First-principles data

- reaction TiI4(g) + 4 SiH2Cl2(g) → TiSi2(s) + 2 SiCl2(g) + 4 HCl(g) + 4 HI(g): rev-vdW-DF2 (remark: this method missed its lab check, putting depositions too far uphill) ΔE_elec of reaction 8.37 eV, free energy of reaction, ΔGr, at 200 °C and a partial pressure of 1 bar for each gas 4.92 eV, free energy of reaction, ΔGr, at 300 °C and a partial pressure of 1 bar for each gas 4.27 eV, free energy of reaction, ΔGr, at 400 °C and a partial pressure of 1 bar for each gas 3.62 eV
- the reaction 7 CoSi(s) + Co(acac)3(g) → 4 Co2Si(s) + 3 SiO2(s) + 39/4 C(s) + 21/4 CH4(g), acac: acetylacetonate: r²SCAN+rVV10//rev-vdW-DF2 (remark: this method missed its lab check, putting depositions too far uphill) ΔE_elec of reaction -16.03 eV, free energy of reaction, ΔGr, at 200 °C and a partial pressure of 1 bar for each gas -18.34 eV, free energy of reaction, ΔGr, at 300 °C and a partial pressure of 1 bar for each gas -18.74 eV, free energy of reaction, ΔGr, at 400 °C and a partial pressure of 1 bar for each gas -19.12 eV
- the reaction Co(acac)3(g) + 2 Si2Cl6(g) + 3/2 H2(g) → CoSi(s) + 3 SiCl4(g) + 6 C2H4(g) + 3 CO2(g), acac: acetylacetonate: optB88-vdW//rev-vdW-DF2 (remark: this method missed its lab check, putting depositions too far uphill) ΔE_elec of reaction 3.10 eV, free energy of reaction, ΔGr, at 200 °C and a partial pressure of 1 bar for each gas -2.82 eV, free energy of reaction, ΔGr, at 300 °C and a partial pressure of 1 bar for each gas -3.97 eV, free energy of reaction, ΔGr, at 400 °C and a partial pressure of 1 bar for each gas -5.10 eV
- reaction 2 Ru(EtCp)2(g) + 3 SiH2Cl2(g) → Ru2Si3(s) + 4 cyclo[C(CHCH3)CHCHCHCH](g) + 2 H2(g) + 6 HCl(g): optB88-vdW//rev-vdW-DF2 (remark: this method missed its lab check, putting depositions too far uphill) ΔE_elec of reaction 6.46 eV, free energy of reaction, ΔGr, at 200 °C and a partial pressure of 1 bar for each gas 0.87 eV, free energy of reaction, ΔGr, at 300 °C and a partial pressure of 1 bar for each gas -0.15 eV, free energy of reaction, ΔGr, at 400 °C and a partial pressure of 1 bar for each gas -1.17 eV
- reaction MoOCl4(g) + 2 CH3OH(g) → Mo(s) + 2 HCHO(g) + 1/2 O2(g) + 4 HCl(g): rev-vdW-DF2 (remark: this method missed its lab check, putting depositions too far uphill) ΔE_elec of reaction 5.55 eV, free energy of reaction, ΔGr, at 200 °C and a partial pressure of 1 bar for each gas 2.75 eV, free energy of reaction, ΔGr, at 300 °C and a partial pressure of 1 bar for each gas 2.28 eV, free energy of reaction, ΔGr, at 400 °C and a partial pressure of 1 bar for each gas 1.81 eV
- reaction Co(iPr-dad)2(g) + Al(CH3)3(g) → CoAl(s) + 5 CH3CCH(g) + 4 HCN(g) + 17/2 H2(g), iPr-dad: 1,4-diisopropyl-1,4-diazabutadiene: r²SCAN+rVV10//rev-vdW-DF2 (remark: this method missed its lab check, putting depositions too far uphill) ΔE_elec of reaction 19.78 eV, free energy of reaction, ΔGr, at 200 °C and a partial pressure of 1 bar for each gas 6.65 eV, free energy of reaction, ΔGr, at 300 °C and a partial pressure of 1 bar for each gas 4.41 eV, free energy of reaction, ΔGr, at 400 °C and a partial pressure of 1 bar for each gas 2.17 eV
- reaction RuSi(s) + SiH2I2(g) → 1/2 Ru2Si3(s) + 1/2 SiI4(g) + H2(g): RPBE//rev-vdW-DF2 (remark: not checked against measurements) ΔE_elec of reaction -0.22 eV, free energy of reaction, ΔGr, at 200 °C and a partial pressure of 1 bar for each gas -0.38 eV, free energy of reaction, ΔGr, at 300 °C and a partial pressure of 1 bar for each gas -0.41 eV, free energy of reaction, ΔGr, at 400 °C and a partial pressure of 1 bar for each gas -0.44 eV
- the reaction 2 Co(CO)3(NO)(g) + 1/2 Si2Cl6(g) + 13/2 H2(g) → Co2Si(s) + 6 CO(g) + 3 HCl(g) + 2 NH3(g) + 2 H2O(g): r²SCAN+rVV10//rev-vdW-DF2 (remark: this method missed its lab check, putting depositions too far uphill) ΔE_elec of reaction -0.46 eV, free energy of reaction, ΔGr, at 200 °C and a partial pressure of 1 bar for each gas -2.92 eV, free energy of reaction, ΔGr, at 300 °C and a partial pressure of 1 bar for each gas -3.55 eV, free energy of reaction, ΔGr, at 400 °C and a partial pressure of 1 bar for each gas -4.15 eV
- reaction Ru(acac)3(g) + [Al(N(CH3)2)3]2(g) → Ru(s) + 2 Al(N(CH3)2)2(acac)(g) + Hacac(g) + 2 CH3NCH2(g) + 1/2 H2(g), Hacac: acetylacetone (enol), acac: acetylacetonate: RPBE//rev-vdW-DF2 (remark: this method missed its lab check, putting depositions too far uphill) ΔE_elec of reaction -1.54 eV, free energy of reaction, ΔGr, at 200 °C and a partial pressure of 1 bar for each gas -4.89 eV, free energy of reaction, ΔGr, at 300 °C and a partial pressure of 1 bar for each gas -5.51 eV, free energy of reaction, ΔGr, at 400 °C and a partial pressure of 1 bar for each gas -6.12 eV
- the reaction Al(CH3CH(CH2)CH3)3(g) + Ir(CH2CHCH2)3(g) → IrAl(s) + 7 CH3CCH(g) + 7 H2(g): RPBE//rev-vdW-DF2 (remark: this method missed its lab check, putting depositions too far uphill) ΔE_elec of reaction 11.53 eV, free energy of reaction, ΔGr, at 200 °C and a partial pressure of 1 bar for each gas 1.06 eV, free energy of reaction, ΔGr, at 300 °C and a partial pressure of 1 bar for each gas -0.73 eV, free energy of reaction, ΔGr, at 400 °C and a partial pressure of 1 bar for each gas -2.52 eV
- the reaction Rh(acac)(CO)2(g) + 1/2 [AlCl3]2(g) + 2 H2(g) → RhAl(s) + CH3CCC(CH3)O(g) + 2 CO(g) + 3 HCl(g) + H2O(g), acac: acetylacetonate: optB88-vdW//rev-vdW-DF2 (remark: this method missed its lab check, putting depositions too far uphill) ΔE_elec of reaction 5.03 eV, free energy of reaction, ΔGr, at 200 °C and a partial pressure of 1 bar for each gas 2.18 eV, free energy of reaction, ΔGr, at 300 °C and a partial pressure of 1 bar for each gas 1.61 eV, free energy of reaction, ΔGr, at 400 °C and a partial pressure of 1 bar for each gas 1.05 eV
- reaction WO2Cl2(g) + 5/2 Si2H6(g) → WSi2(s) + SiCl2(g) + 2 SiO(g) + 15/2 H2(g): r²SCAN+rVV10//rev-vdW-DF2 (remark: this method missed its lab check, putting depositions too far uphill) ΔE_elec of reaction 2.49 eV, free energy of reaction, ΔGr, at 200 °C and a partial pressure of 1 bar for each gas -1.66 eV, free energy of reaction, ΔGr, at 300 °C and a partial pressure of 1 bar for each gas -2.45 eV, free energy of reaction, ΔGr, at 400 °C and a partial pressure of 1 bar for each gas -3.23 eV
- reaction MoH2Cp2(g) + 2 SiH2I2(g) → MoSi2(s) + CpH(g) + 5/2 C2H2(g) + 5/2 H2(g) + 4 I(g): RPBE//rev-vdW-DF2 (remark: this method missed its lab check, putting depositions too far uphill) ΔE_elec of reaction 9.91 eV, free energy of reaction, ΔGr, at 200 °C and a partial pressure of 1 bar for each gas 5.50 eV, free energy of reaction, ΔGr, at 300 °C and a partial pressure of 1 bar for each gas 4.63 eV, free energy of reaction, ΔGr, at 400 °C and a partial pressure of 1 bar for each gas 3.75 eV
- reaction 1/2 [IrCl3]2(g) + 1/2 SiH3N(CH3)2(g) → Ir(s) + 1/2 SiHCl3(g) + 1/2 CH3NCH2(g) + 3/2 HCl(g): optB88-vdW//rev-vdW-DF2 (remark: this method missed its lab check, putting depositions too far uphill) ΔE_elec of reaction -2.20 eV, free energy of reaction, ΔGr, at 200 °C and a partial pressure of 1 bar for each gas -3.24 eV, free energy of reaction, ΔGr, at 300 °C and a partial pressure of 1 bar for each gas -3.43 eV, free energy of reaction, ΔGr, at 400 °C and a partial pressure of 1 bar for each gas -3.63 eV
- the reaction 12 Al(CH3)2Cl(g) + ScI3(g) → Al3Sc(s) + 6 Al(CH3)Cl2(g) + 3 AlI(g) + 18 CH3(g): rev-vdW-DF2 (remark: this method missed its lab check, putting depositions too far uphill) ΔE_elec of reaction 36.93 eV, free energy of reaction, ΔGr, at 200 °C and a partial pressure of 1 bar for each gas 26.74 eV, free energy of reaction, ΔGr, at 300 °C and a partial pressure of 1 bar for each gas 24.96 eV, free energy of reaction, ΔGr, at 400 °C and a partial pressure of 1 bar for each gas 23.20 eV
- reaction NbF5(g) + Si2Cl6(g) + 11/2 H2(g) → NbSi2(s) + 6 HCl(g) + 5 HF(g): optB88-vdW//rev-vdW-DF2 (remark: this method missed its lab check, putting depositions too far uphill) ΔE_elec of reaction 8.38 eV, free energy of reaction, ΔGr, at 200 °C and a partial pressure of 1 bar for each gas 6.20 eV, free energy of reaction, ΔGr, at 300 °C and a partial pressure of 1 bar for each gas 5.69 eV, free energy of reaction, ΔGr, at 400 °C and a partial pressure of 1 bar for each gas 5.19 eV
- reaction 5 TaF5(g) + 37/8 Si2Cl6(g) + 111/8 H2(g) → Ta5Si3(s) + 25/4 SiF4(g) + 111/4 HCl(g): optB88-vdW//rev-vdW-DF2 (remark: this method missed its lab check, putting depositions too far uphill) ΔE_elec of reaction 13.14 eV, free energy of reaction, ΔGr, at 200 °C and a partial pressure of 1 bar for each gas 6.53 eV, free energy of reaction, ΔGr, at 300 °C and a partial pressure of 1 bar for each gas 5.15 eV, free energy of reaction, ΔGr, at 400 °C and a partial pressure of 1 bar for each gas 3.79 eV
- reaction Ni(iPr-dad)2(g) + 2 SiH2I2(g) → NiSi2(s) + 2 CH3C(CH2)NH2(g) + 2 CH2CNH(g) + 3 C2H4(g) + 4 HI(g), iPr-dad: 1,4-diisopropyl-1,4-diazabutadiene: optB88-vdW//rev-vdW-DF2 (remark: this method missed its lab check, putting depositions too far uphill) ΔE_elec of reaction 8.05 eV, free energy of reaction, ΔGr, at 200 °C and a partial pressure of 1 bar for each gas 1.06 eV, free energy of reaction, ΔGr, at 300 °C and a partial pressure of 1 bar for each gas -0.25 eV, free energy of reaction, ΔGr, at 400 °C and a partial pressure of 1 bar for each gas -1.54 eV
- the reaction TiCl4(g) + 3 Al(CH3)3(g) → Al3Ti(s) + 5/2 C2H6(g) + 4 CH3Cl(g): r²SCAN+rVV10//rev-vdW-DF2 (remark: this method missed its lab check, putting depositions too far uphill) ΔE_elec of reaction 2.52 eV, free energy of reaction, ΔGr, at 200 °C and a partial pressure of 1 bar for each gas 2.28 eV, free energy of reaction, ΔGr, at 300 °C and a partial pressure of 1 bar for each gas 2.18 eV, free energy of reaction, ΔGr, at 400 °C and a partial pressure of 1 bar for each gas 2.09 eV
- reaction Co(Me-amd)2(g) + 2/3 Si3H8(g) → CoSi2(s) + 2 CH3NC(CH3)NCH2(g) + 11/3 H2(g), Me-amd: N,N'-dimethylacetamidinate: rev-vdW-DF2 (remark: this method missed its lab check, putting depositions too far uphill) ΔE_elec of reaction -0.26 eV, free energy of reaction, ΔGr, at 200 °C and a partial pressure of 1 bar for each gas -2.77 eV, free energy of reaction, ΔGr, at 300 °C and a partial pressure of 1 bar for each gas -3.20 eV, free energy of reaction, ΔGr, at 400 °C and a partial pressure of 1 bar for each gas -3.64 eV
- reaction IrH(PF3)4(g) + 2 SiH3Cl(g) → IrSi(s) + 4 PF3(g) + SiCl2(g) + 7/2 H2(g): rev-vdW-DF2 (remark: this method missed its lab check, putting depositions too far uphill) ΔE_elec of reaction 1.79 eV, free energy of reaction, ΔGr, at 200 °C and a partial pressure of 1 bar for each gas -2.33 eV, free energy of reaction, ΔGr, at 300 °C and a partial pressure of 1 bar for each gas -3.10 eV, free energy of reaction, ΔGr, at 400 °C and a partial pressure of 1 bar for each gas -3.86 eV
- reaction Ru(tmm)(CO)3(g) + 1/3 Si3H8(g) → RuSi(s) + 2 C2H4(g) + 3 CO(g) + 1/3 H2(g), tmm: trimethylenemethane: r²SCAN+rVV10//rev-vdW-DF2 (remark: this method missed its lab check, putting depositions too far uphill) ΔE_elec of reaction 1.34 eV, free energy of reaction, ΔGr, at 200 °C and a partial pressure of 1 bar for each gas -1.53 eV, free energy of reaction, ΔGr, at 300 °C and a partial pressure of 1 bar for each gas -2.10 eV, free energy of reaction, ΔGr, at 400 °C and a partial pressure of 1 bar for each gas -2.66 eV
- reaction Cu(hfac)2(g) + 2 [AlCl3]2(g) + 4 H2(g) → CuAl2(s) + 2 Al(hfac)Cl2(g) + 8 HCl(g), hfac: hexafluoroacetylacetonate: RPBE//rev-vdW-DF2 (remark: this method missed its lab check, putting depositions too far uphill) ΔE_elec of reaction 4.68 eV, free energy of reaction, ΔGr, at 200 °C and a partial pressure of 1 bar for each gas 2.46 eV, free energy of reaction, ΔGr, at 300 °C and a partial pressure of 1 bar for each gas 2.00 eV, free energy of reaction, ΔGr, at 400 °C and a partial pressure of 1 bar for each gas 1.55 eV
- reaction TaCp(CO)4(g) + 3 Al(CH3)3(g) + 28/11 H2(g) → Al3Ta(s) + CpH(g) + 27/22 C2H4(g) + 4 CO(g) + 72/11 CH4(g): r²SCAN+rVV10//rev-vdW-DF2 (remark: this method missed its lab check, putting depositions too far uphill) ΔE_elec of reaction -0.57 eV, free energy of reaction, ΔGr, at 200 °C and a partial pressure of 1 bar for each gas -3.56 eV, free energy of reaction, ΔGr, at 300 °C and a partial pressure of 1 bar for each gas -4.22 eV, free energy of reaction, ΔGr, at 400 °C and a partial pressure of 1 bar for each gas -4.85 eV